Simulation summary

Task: estimate the r2SCAN+rVV10 result for rhombohedral Na3Mg2PCl4 (R-3m).
Answer: formation enthalpy -1.8 eV atom⁻¹

Task: estimate the r2SCAN meta-GGA result for rhombohedral NbNBr (R-3m).
Answer: formation enthalpy -1.1 eV atom⁻¹